- Ba2Mg2AlGa5 (C222, #21): LDA E_form -0.46 eV per atom
- CoNiZn2 (P4/mmm, #123): PET-OMat-S (machine-learned potential) E_form -0.11 eV per atom
- Ba2CaSiO5 (P-42m, #111): MACE-MPA-0 (machine-learned potential) E_form -2.94 eV per atom
- RbBaHgBi (F-43m, #216): PET-MAD-S 1.6 (machine-learned potential) E_form -0.73 eV per atom
- In5N3Sb2 (R-3m, #166): PET-OMat-S (machine-learned potential) E_form 0.25 eV per atom
- AuZnIn2 (P63/mmc, #194): HSE06 E_form -0.06 eV per atom
- AgZnAsO4 (I-4, #82): PBEsol E_form -1.09 eV per atom
- Pd6TeSe3 (R3): PBEsol E_form -0.32 eV per atom
- Y2AgP2O (C2/m, #12): PBEsol E_form -1.72 eV per atom
- V2TiWS8 (Pmm2, #25): PBEsol (remark: doubtful: it includes the strain energy of another functional's geometry) E_form -1.04 eV per atom
- Al3Ni2 (Immm): r2SCAN+rVV10 E_form -0.35 eV per atom; vs expt.: Al3Ni2 (δ, P-3m1): formation enthalpy = -282.6 kJ/mol
- Y2Zn6Sn (P-3m1, #164): BEEF-vdW (remark: doubtful: it includes the strain energy of another functional's geometry) E_form -0.29 eV per atom